According to DFT-r2SCAN, interstitial Cu in 4H-SiC (space group P63mc) (4H polytype, charge +1) has a distance from Cu to C (the 4 nearest C) of 1.96 Å, a stretching force constant between Cu and C (the 4 nearest C) of 9.8 eV/Å², a distance from Cu to Si (the 6 nearest Si) of 2.30 Å and a stretching force constant between Cu and Si (the 6 nearest Si) of 5.6 eV/Å².

At the DFT-HSE06 level, interstitial Cu in C (space group Fd-3m) (charge +1) (remark: from a small supercell, whose images affect the defect strongly) shows a distance from Cu to C (the 4 nearest C) of 1.72 Å, a stretching force constant between Cu and C (the 4 nearest C) of 28.1 eV/Å², a distance from Cu to C (the 5th to 10th nearest C) of 1.90 Å and a stretching force constant between Cu and C (the 5th to 10th nearest C) of 12.0 eV/Å².